r²SCAN predicts that the (010) surface of Ta3W2Mo3 (Immm) (9.0 Å film) (remark: doubtful) has a density of states N(E) averaged over approximately E_F ± 0.2 eV of 0.561 states/eV per atom.
r²SCAN predicts that a (0001) thin film of AuPt2Sn4 (with a thickness of about 9 Å, orientation given in the ordered crystal's own axes) has a density of states N(E) averaged over approximately E_F ± 0.2 eV of 0.597 states/eV per atom.
HSE predicts that a Ru4Ti3Zn(11-20) slab (R-3m, #166) (8.6 Å thick film) has a density of states N(E) averaged over approximately E_F ± 0.2 eV of 0.447 states/eV per atom.
MS-B86bl gives an Au2SbSn(11-20) slab (R3m, #160) (4.1 Å thick film) a density of states N(E) averaged over approximately E_F ± 0.2 eV of 0.465 states/eV per atom.
HSE12s predicts that an AuCu2Zn(110) slab (Pmm2, #25) (10.8 Å thick film) has a density of states N(E) averaged over approximately E_F ± 0.2 eV of 0.279 states/eV per atom.
BLYP gives AuLaYZn (P4mm, #99) a density of states N(E) averaged over approximately E_F ± 0.2 eV of 0.897 states/eV per atom and a Fermi velocity averaged over the Fermi surface of 3.090 10⁵ m/s.
HSE predicts that a MgRh3Y2(10-10) slab (P-3m1, #164) (12.1 Å thick film) (remark: doubtful) has a density of states N(E) averaged over approximately E_F ± 0.2 eV of 0.241 states/eV per atom.
GGA-PBEsol gives AgAl2PtTi2 (P-6m2, #187) a density of states N(E) averaged over approximately E_F ± 0.2 eV of 0.813 states/eV per atom, a shear modulus (VRH average) of 55.93 GPa, an E_Hill of 149.0 GPa, a C11 of 269.2 GPa, a C12 of 117.3 GPa and a C13 of 96.04 GPa.
HSE12s predicts that a NiRh2Zn3(10-10) slab (P-3m1, #164) (7.2 Å thick film) has a density of states N(E) averaged over approximately E_F ± 0.2 eV of 0.539 states/eV per atom.
GGA-PBEsol gives the (0001) surface of Pd2Ag7 (P-31m) (13.9 Å film) (remark: doubtful) a density of states N(E) averaged over approximately E_F ± 0.2 eV of 0.289 states/eV per atom.
r2SCAN+rVV10 predicts that a Co5Mo(10-10) slab (P-62m, #189) (15.1 Å thick film) (remark: doubtful) has a density of states N(E) averaged over approximately E_F ± 0.2 eV of 1.016 states/eV per atom, a spin polarisation in the vicinity of the Fermi level of -33.72 % and a maximum spin magnetic moment on a single atom of 1.894 μB.
HSE03 gives B2LaRu2 (Fddd, #70) a density of states N(E) averaged over approximately E_F ± 0.2 eV of 0.318 states/eV per atom.
r²SCAN predicts that the (11-20) surface of Ta2MoCrN4 (P-6m2) (7.1 Å film) has a density of states N(E) averaged over approximately E_F ± 0.2 eV of 0.595 states/eV per atom.
LDA predicts that the (100) surface of LaRu2Si2N (I4/mmm) (10.2 Å film) has a density of states N(E) averaged over approximately E_F ± 0.2 eV of 0.418 states/eV per atom.
r²SCAN gives a CuIn2Ni2(11-20) slab (P3m1, #156) (6.3 Å thick film) a density of states N(E) averaged over approximately E_F ± 0.2 eV of 0.609 states/eV per atom.
TASK gives Si2CGe (Fmm2) a density of states N(E) averaged over approximately E_F ± 0.2 eV of 0.024 states/eV per atom.